First-principles data

SmRhS3 [#62] | DFT-r2SCAN | formation enthalpy: -1.5 eV atom⁻¹
HgZn2Be7Te10 [#5] | r²SCAN+rVV10 | lattice thermal conductivity κ_a at 300 K from r2SCAN BTE calculations: 6.11 W m⁻¹ K⁻¹ | component of the lattice thermal conductivity tensor along b at 300 K (DFT-r2SCAN, BTE): 3.88 W m⁻¹ K⁻¹ | κ_L along c at 300 K (r2SCAN-BTE): 6.41 W m⁻¹ K⁻¹ | mean free path above which phonons carry half of the heat at 300 K (Boltzmann transport, r²SCAN): 48.7 nm | average LTC at 300 K excluding isotope scattering, from r2SCAN Boltzmann transport calculations: 5.81 W m⁻¹ K⁻¹ | τ_4ph⁻¹/τ_tot⁻¹ for heat-carrying modes (r2SCAN-BTE, T = 300 K): 13.2 %
Ba5In2Se8 [#42] | DFT-r2SCAN | shear modulus: 16 GPa | Young's modulus of elasticity: 40 GPa
Ni2PdSn4 [#166], spin-orbit: if heavy | Ziman's formula (on r²SCAN's electron-phonon coupling, with PBEsol's spin-orbit correction) | temperature coefficient of the phonon-limited resistivity at 300 K (r2SCAN, with any spin-orbit correction): 0.352 % per K